First-principles data

According to B2GP-PLYP-D3(BJ)//ωB97X-D3(BJ), the gas-phase dissociative electron attachment e⁻ + GaMe(OSiMe3) → Ga(OSiMe3) + CH3⁻ (remark: not checked against measurements) has a thermochemical threshold energy at 0 K of 0.81 eV.
According to r²SCAN, a Si vacancy with added 3 H near the interface of SiO2 on Si(001) (model 3) (3.4 Å into the Si from interface 1) (remark: one site in one model; a nearby site is lower; a lower state of another sort isn't counted; includes a wider rearrangement of the stack; not checked against measurements) has a passivation reaction energy (negative if exothermic) exchanging atoms with H2 molecules (Fermi level at mid-gap of Si) of -1.94 eV.
According to r²SCAN, interstitial Ti in cubic Y2O3 (Ia-3) has a distance from the Ti atom to its nearest neighbour, O (charge +4) of 1.82 Å, a distance from the Ti atom to its nearest neighbour, O (charge +3) of 2.00 Å, a distance from the Ti atom to its nearest neighbour, O (charge +2) of 2.17 Å and a distance from the Ti atom to its nearest neighbour, O (charge +1) of 2.25 Å.
At the RPBE on r2SCAN+rVV10 geometries level, one ruthenium atom on an unsupported 1H-WSe₂ monolayer with two neighbouring selenium vacancies on the upper side (remark: not checked against measurements) shows a barrier to pass through the sheet from where it lands (from above) of 3.56 eV and a barrier to pass through the sheet from where it lands (from below) of 0.91 eV.
At the HSE06-D3(BJ)//r2SCAN+rVV10 level, the reaction AsH3(g) → AsH2* + H* (dissociative adsorption) at facing atoms of two dimer rows (bare Si and bare Si) on clean Si(001)-2×1 (2.36 nm² cell) (remark: not checked against measurements; a state with two lone dangling bonds may have a lower, spin-polarized form) shows a reaction energy (from the separated reactants to the product) of -2.32 eV.
At the rev-vdW-DF2 level, Hf(NEtMe)4 adsorbed on Mo(110), with half a layer of O in threefold hollows (2×1) (coverage 0.55 per nm², intact) (remark: at best metastable, as a reacted form is lower in r2SCAN+rVV10) shows a shortest bond from adsorbate Hf to surface O of 2.23 Å.
According to ωB97M(2)//PBE0-D3(BJ), the gas-phase reaction Hf(NHMe)4 → HfH(NHMe)3 + HN=CH2 (remark: not checked against measurements) has a reaction enthalpy at 298 K of 203.7 kJ/mol.
According to HSE06 (relaxed in HSE06), amorphous indium gallium zinc oxide (In:Ga:Zn = 2:2:1 in atomic ratio) with interstitial hydrogen (168-atom sample no. 6, Fermi level at the conduction band minimum, against ½H2) (remark: a learned potential made the glass; not checked against measurements) has a formation energy at the most stable site (charge +1) of -1.07 eV and a formation energy at the most stable site (charge -1, counting only the hydride at -1) of 0.45 eV.
At the r²SCAN level, Te:Hf₀.₅Zr₀.₅O₂ in the non-polar Pbcn phase, 6.25% Te on cation sites (stress-free, one quasi-random Hf15Zr15Te2O64 cell) (remark: not checked against measurements) shows an energy relative to the polar Pca21 phase of 56.4 meV per formula unit.
According to LC-ωPBE-D3(BJ)/SMD//B3LYP-D4 with no outer waters, the aqueous conversion of [Mn(H3SiO4)(H2O)5]⁺ (octahedral, sextet, ligand bound by 1 O, protonated at O ×3) to [Mn(H3SiO4)(H2O)4]⁺ (trigonal bipyramidal, sextet, ligand bound by 1 O, protonated at O ×3) (balanced by liquid water; ligand, in any protonation state: silicate) (remark: not checked against measurements) has a standard Gibbs energy change at 25 °C of -0.1 kJ/mol.
At the r²SCAN level, amorphous indium gallium zinc oxide (In:Ga:Zn = 2:1:2 in atomic ratio) with interstitial oxygen (at a site where it rests at charge 0 as a peroxide ion, with O bonded to Ga at 2.12 Å, In at 2.23 Å, and O bonded to Ga at 1.94 Å, Zn at 1.97 Å, Fermi level at the conduction band minimum, against ½O2) (remark: a learned potential made the glass; not checked against measurements, and a related check on crystals missed; a single hole may be bound too weakly; one site in one model) shows a formation energy (charge -1) of 0.51 eV.
According to optB88-vdW//rev-vdW-DF2, CH₃C(C)CC(CH₃)CO(ads) → CH₃C(C)CCCH₃(ads) + CO(ads) on Ru(101̄1) (remark: not checked against measurements) has a reaction energy (each species adsorbed separately) of -0.37 eV.
At the HSE06 on r2SCAN geometries level, an In atom (with a share of the trapped electrons; neighbours O at 2.09, 2.24, 2.30, 2.35 and 2.61 Å; nearest metal In at 2.83 Å; 2.66 Å from the defect) at interstitial H (charge -1; as a hydroxyl; nearest metals In at 2.4 Å, In at 2.7 Å, In at 2.7 Å, In at 2.7 Å and In at 2.8 Å) in a-InZnO (In:Zn = 5:1) (remark: such values missed their lab check, which had only other elements; a learned potential made the glass; it may ionize in a larger cell; metals trap two of the electrons, and in HSE06 such forms are almost never as stable as charge +1) shows a quadrupole coupling C_Q of ¹¹⁵In of -337 MHz and a field-gradient asymmetry η of 0.61.
According to r2SCAN+rVV10, the reaction O-[C3H9Si]* + Ru(EtCp)2 → O-Ru(EtCp)* + [C3H9Si]EtCp (Ru(EtCp)2 = bis(ethylcyclopentadienyl)ruthenium) at a full inhibitor layer of (dimethylamino)trimethylsilane (bound by SiMe3(NMe2) + H* → SiC3H9* + C2H7N; 3.4 per nm²) on amorphous InGaZnO4 with 6.9 OH per nm² (1.16 nm² cell) (remark: not checked against measurements; from a constrained structure, not a true saddle; one patch of a glass that a learned potential made; the slab has a lower form) has a transition-state energy (relative to the separated reactants) of 5.54 eV.
According to r2SCAN ΔSCF on HSE06 geometries, an In atom (bonded to 5 O at 2.05 to 2.17 Å; 2.2 Å from the defect's centre; 1.1 Å into the amorphous In3GaZn2O8 from the interface) at an O vacancy (charge +2; 0.1 Å into the amorphous In3GaZn2O8 from the interface) in a stack of amorphous Al₂O₃ film on amorphous In₃GaZn₂O₈ (remark: atoms' shifts narrowly missed their lab check; one small model of the interface; includes a wider rearrangement of the stack; atoms move off their sites) has a core-level In 3d binding-energy shift (relative to the mean line inside the amorphous In3GaZn2O8 without the defect) of 0.34 eV.
At the r2SCAN+rVV10 level, a Hf atom (in C6H18HfN3; bonded to 3 N, and to 2 O of the surface) of the adsorbed product of the step O-H* + Hf(NMe2)4 → O-Hf(NMe2)3* + HNMe2 on (0001)-oriented wurtzite-phase ZnO, surface-hydroxylated to 5.6 bridging OH groups/nm² (coverage 0.92 per nm²) (remark: the slab has an unscreened polarization field; the product may have lower forms) shows a shortest bond length Hf-N of 2.04 Å, a longest bond length Hf-N of 2.31 Å, a shortest bond length Hf-O (to the surface) of 1.88 Å, a longest bond length Hf-O (to the surface) of 2.06 Å and a height above the adsorbate-free surface's top heavy atom of 1.4 Å.
At the r2SCAN on r2SCAN+rVV10 geometries level, reacted SiH2 (split into Si (on O) and 2 × H (on Al)) on clean α-Al₂O₃(0001) surface (coverage 0.73 per nm²) (remark: other products may be lower) shows a shift of the vacuum level by the adsorbate (relative to the adsorbate-free surface) of 1.13 eV.
According to B2GP-PLYP-D3(BJ)//ωB97X-D3(BJ), gaseous BMe2(SiCl3) (name: dimethyl(trichlorosilyl)borane) (remark: not checked against measurements) has a vertical ionization energy of 10.01 eV, an adiabatic ionization energy of 9.09 eV, a vertical electron affinity of 0.32 eV, an adiabatic electron affinity of 0.97 eV and an anion vertical detachment energy of 1.50 eV.
At the r²SCAN level, a zinc substitutional in Ag (#225) shows a relaxation volume (216-site supercell) of -3.3 Å³, a distance from the defect atom to the nearest Ag atom of 2.87 Å and a Bader charge of the Zn defect atom of 0.32 e.
According to HSE06 (partly with r2SCAN force constants) + T-matrix and Boltzmann transport, a hydrogen atom occupying a nitrogen lattice site in wurtzite InN (charge +2, no free-carrier scattering, averaged over directions) (remark: the same calculation in r2SCAN missed its lab check on dopants that give free carriers; the defect's scattering is probably a little low; rough, as an atom is too loosely held to be harmonic) has a lattice thermal conductivity at 300 K (1e17 defects/cm³) of 131 W/(m K), a lattice thermal conductivity at 300 K (1e18 defects/cm³) of 125 W/(m K), a lattice thermal conductivity at 300 K (1e19 defects/cm³) of 95.0 W/(m K), a lattice thermal conductivity at 300 K (1e20 defects/cm³) of 42.7 W/(m K) and a lattice thermal conductivity at 300 K (1e21 defects/cm³) of 14.2 W/(m K).
At the HSE06 on r2SCAN geometries level, interstitial Ga in amorphous SiO₂ (charge +3, Fermi level at mid-gap, mean over cells' lowest sites) (remark: not checked against measurements; a learned potential made the glass) shows a solution energy (against a free Ga atom) of 3.06 eV.
At the B2GP-PLYP-D3(BJ)//ωB97X-D3(BJ) level, the dissociative (e,2e) reaction of gas-phase MnI(CO) leading to neutral Mn(CO) and the I⁺ ion (remark: not checked against measurements; includes a large, rough spin-orbit shift; spin-contaminated; a ligand is only loosely held, with no true bond) shows a thermochemical threshold energy at 0 K of 12.76 eV.
At the harmonic transition-state theory on r2SCAN+rVV10//rev-vdW-DF2 level, the reaction SiF* + H* → HF* + Si* on Si-terminated MnP-type RhSi(011) (axes b < a < c) (remark: the same calculation in rev-vdW-DF2 missed its lab check on barriers) shows a log10 of the forward rate constant in s⁻¹ (200 °C, per site at unit coverages) of -7.8, a log10 of the forward rate constant in s⁻¹ (300 °C, per site at unit coverages) of -4.1, a log10 of the forward rate constant in s⁻¹ (400 °C, per site at unit coverages) of -1.6 and a log10 of the backward rate constant in s⁻¹ (300 °C, per site at unit coverages) of 7.2.
According to ωB97M-V//ωB97X-D3(BJ), gaseous TiCl2(OEt) (name: dichloro(ethoxo)titanium) (remark: not checked against measurements) has a vertical ionization energy of 8.55 eV, an adiabatic ionization energy of 8.22 eV, an adiabatic electron affinity of 1.38 eV and an anion vertical detachment energy of 1.82 eV.
At the r²SCAN level, an O atom (neighbours Ga at 1.84 Å (which has 3 O), Zn at 1.97 Å (4 O), In at 2.11 Å (5 O), In at 2.63 Å (6 O); 2.82 Å from the defect) at an O vacancy (charge +1; the missing O was bonded to 1 In, 1 Ga and 1 Zn; nearest metals Ga at 1.7 Å, In at 2.0 Å, Zn at 2.3 Å, In at 3.2 Å and Zn at 3.4 Å) in amorphous In-Ga-Zn-O (In:Ga:Zn = 4:2:3) (remark: not checked against measurements; a learned potential made the glass; this form is never the stable one in HSE06) shows an isotropic ¹⁷O hyperfine coupling of -19.6 MHz, a principal ¹⁷O hyperfine value (smallest in size) of -8.9 MHz, a principal ¹⁷O hyperfine value (middle in size) of -9.2 MHz and a principal ¹⁷O hyperfine value (largest in size) of -40.6 MHz.
At the LDA level, the hexagonal 4H polymorph of KTaO₃ (stress-free) (remark: not checked against measurements; the 4H hexagonal cell's phonons weren't tested) shows an energy relative to the perovskite phase of 727.4 meV per formula unit.
At the PBEsol on HSE06 geometries level, a silicon vacancy defect neighboring a boron atom occupying a silicon lattice site in zinc-blende Si₀.₅Ge₀.₅ (#216) (an ordered alloy, charge -1, spin 1, about Cs symmetry, nucleus: Si with 4 Ge at 2.40 to 2.42 Å, 4.44 Å from the atom with the most spin, mean of 2 alike) (remark: the isotropic part lacks core polarization) shows an isotropic ²⁹Si hyperfine coupling a of -11.4 MHz and an axial ²⁹Si hyperfine coupling b (A∥ = a + 2b) of -2.73 MHz.
At the scalar-relativistic ωB97M-V level, an isolated P⁰–Nb⁰ atom pair (lowest electronic state found, relative to the separate atoms) (remark: not checked against measurements) shows an interaction energy (0.5 Å apart) of 1173.0 eV, an interaction energy (0.6 Å apart) of 665.6 eV, an interaction energy (0.7 Å apart) of 410.6 eV, an interaction energy (0.8 Å apart) of 264.7 eV, an interaction energy (0.9 Å apart) of 171.5 eV and an interaction energy (1 Å apart) of 109.9 eV.
At the ωB97M-V/SMD//B3LYP-D4 with 12 explicit outer waters level, the complexation reaction [NbF₅(H₂O)₂] + F⁻ ⇌ [NbF₆(H₂O)]⁻ + H₂O in aqueous solution (remark: this method missed its lab check; the method's mean absolute error on like measurements is 1.8 log units) shows a log10 of the binding constant at 25 °C of 5.2 and a standard Gibbs energy of reaction at 25 °C of -29.6 kJ/mol.
According to r2SCAN+rVV10, the reaction Hf(NEtMe)4 → Hf(NEtMe)3* + NEtMe* (dissociative adsorption) on m-HfO₂(1̄11) (clean) (1.31 nm² cell) (remark: not checked against measurements; a more strongly bound state lies off this path) has an adsorption energy before reaction (negative if bound) of -3.61 eV.
At the RPBE on rescaled rev-vdW-DF2 geometries level, one O atom filling a single Mo vacancy 4.1 Å beneath the Si-terminated (110) facet of Mo₃Si (O relaxes off the site) (remark: the same calculation in rev-vdW-DF2 missed its lab check on pure metals) shows a substitution energy (O taken from gaseous H2O minus H2, Mo returned to solid Mo) of 3.19 eV.
According to DD-PBE0, V_O defect in amorphous In-Ga-Zn oxide, In/Ga/Zn = 1/4/1 (174-atom sample no. 3, Fermi level at the conduction band minimum, against ½O2) (remark: a learned potential made the glass; not checked against measurements) has a lowest formation energy plus long-range migration barrier (charge +2) of 5.44 eV.